Task: estimate the r²SCAN+rVV10 result for ScHgTlBr6 (#149).
Answer: energy of formation -1.22 eV/atom

Task: estimate the r²SCAN+rVV10 result for HgLiCsTe2 (#119).
Answer: energy of formation -0.92 eV/atom

Q: What does r²SCAN give for Zn6CaSr5 (#65)?
A: The energy of formation is -0.17 eV/atom.

Q: What does r²SCAN+U give for Co2MgBaF8 (#2)?
A: The energy of formation is -3.10 eV/atom.

Task: estimate the r²SCAN+rVV10 result for BaGeP (#51).
Answer: energy of formation -0.77 eV/atom

Task: estimate the r²SCAN+rVV10 result for PdSBr2 (#2).
Answer: energy of formation -0.30 eV/atom

Task: estimate the r²SCAN result for CuY3 (#62).
Answer: energy of formation -0.11 eV/atom

Q: What does r²SCAN give for SrMg2InGa (I4mm)?
A: The energy of formation is -0.38 eV/atom.